Al1 W1 (Cmmm, orthorhombic) / r2SCAN / bulk modulus 211 GPa
S1 Se1 Ti1 (P3m1, trigonal) / rev-vdW-DF2 / bulk modulus 38 GPa
ordered Ti0.5Hf0.5CoSi (P21/m, monoclinic) / PET-OMat-S (machine-learned potential) / bulk modulus 175 GPa
Ge3C2Si (P63/mmc) / PBEsol / bulk modulus 104 GPa
hcp Mg (P63/mmc, hexagonal) / BLYP / bulk modulus 32 GPa; vs lab value: bulk modulus = 35.5 GPa
Co1 Ge1 Ni1 Si1 (Pmn21, orthorhombic) / SevenNet-0 (machine-learned potential) / bulk modulus 162 GPa
Cd1 Sc1 (Pm-3m, cubic), in the unit cell of ScAg / PBEsol / bulk modulus 112 GPa
zinc-blende CuCl / MACE-MPA-0 (machine-learned potential) / bulk modulus 37 GPa; vs lab value: bulk modulus = 39.3 GPa (sphalerite)